Calculated properties

Co1 Ir2 Mg2 Ni1 in Ama2
functional: r2SCAN
B0: 164 GPa

La2 O6 U1 in P212121
functional: r2SCAN
B0: 111 GPa

Ba3Si4 in Cmcm
functional: r2SCAN
B0: 35 GPa

CsTi2Ru4As2 in I4/mmm
functional: r2SCAN
B0: 64 GPa

B2 O7 Si2 in P21/c
functional: r2SCAN
B0: 277 GPa

YAgPoO in P4/nmm
functional: r2SCAN
B0: 72 GPa

Ag2 Cd1 Se3 Si1 Te1 in Cm
functional: r²SCAN+rVV10
B0: 48 GPa

O12 Tc1 Ti5 in P-421m
functional: r2SCAN
B0: 232 GPa

Ti3WC4 in C2/m
functional: r2SCAN
B0: 296 GPa

Mg4 O14 Sn5 in P-1
functional: r2SCAN
B0: 147 GPa

Ba4 Cr1 Mn3 O32 S8 in C2
functional: r²SCAN+U
B0: 32 GPa

Co3 Cu1 Ge4 in Pm
functional: r2SCAN
B0: 144 GPa

Hf3C2Te in P63/mmc
functional: r2SCAN
B0: 174 GPa

Li2TeO4 in Pbcn
functional: r²SCAN+rVV10
B0: 90 GPa

Al6 C7 Co1 Nb14 in P63/m
functional: r2SCAN
B0: 183 GPa

Ag2 Al2 Be3 Te8 Zn1 in P1
functional: r²SCAN+rVV10
B0: 54 GPa

Al1 Cu3 Ho3 Si2 in Cmc21
functional: r2SCAN
B0: 97 GPa

Zr2TaPbC2 in P63/mmc
functional: r2SCAN
B0: 160 GPa

Ag1 Ba1 La1 Te3 in Cmcm
functional: r²SCAN+rVV10
B0: 37 GPa

Ag2 As3 Li4 Na3 in Cc
functional: r²SCAN+rVV10
B0: 47 GPa

Ag2 Cl4 Hf1 I2 in P-1
functional: r²SCAN+rVV10
B0: 19 GPa

Bi6 Cl6 Mo1 O9 in C2/m
functional: r²SCAN+D4
B0: 49 GPa

Na3GaO(O2)2 in P-1
functional: r2SCAN
B0: 51 GPa

B1 C7 in P63/mmc
functional: r²SCAN+D4
B0: 157 GPa